Calculated properties

When BaCuNiF7 (C2, #5) is calculated with r²SCAN+U, the energy offset ΔE to the next same-spin valence band is 0.00 eV.
When CeEuCoH6 (F-43m, #216) is calculated with r2SCAN, the Eu 4f electron count per atom (filled states) is 6.9, the centre of gravity of the occupied Eu 4f states with respect to the top of the valence band is -0.37 eV, the Co 3d electron count per atom (filled states) is 7.8, the centre of gravity of the occupied Co 3d states with respect to the top of the valence band is -2.73 eV, the H 1s electron count per atom (filled states) is 1.2 and the centre of gravity of the occupied H 1s states with respect to the top of the valence band is -5.36 eV.
When La2Ni4GaAs3 (P-4m2, #115) is calculated with r2SCAN, the D(EF) is 0.49 per eV per atom.
When Sr2YNi2AlO7 (Ima2, #46) is calculated with r²SCAN+U, the O 2p electron count per atom (filled states) is 5.2 and the centre of gravity of the occupied O 2p states with respect to the top of the valence band is -3.18 eV.